Calculated properties

Compound; Symmetry; Case; lab value; Theory; Result
10H-ZnS; P63mc; -; ZnS (phase not stated): electron mass 0.28 m_e (at Γ); DFT-PBEsol; electron effective mass 0.17 m₀
PuSe2; P4/nmm; (001)-plane biaxial strain: +1.5%; -; DFT-r2SCAN; "N(E) within ~0.2 eV of EF 0.620 states/eV per atom; spin polarization around the Fermi energy 73.96 %; maximum atom-resolved spin moment 5.003 μ_B; E(ε) − E(0) 4.732 meV per atom; avg. in-plane stress (+ = tension) 2.260 GPa"
BaCuO2; Cmmm; -; -; DFT-HSE06; volume per atom 15.2 Å3/atom
SrMg2Ag2; I4/mmm; on the lattice of SrMg2Zn2; -; PET-OMat-S (machine-learned potential); "G_VRH 13.21 GPa; Young's modulus (Voigt–Reuss–Hill average) 35.93 GPa; C11 48.11 GPa; C12 41.02 GPa; C13 36.22 GPa; C33 63.71 GPa"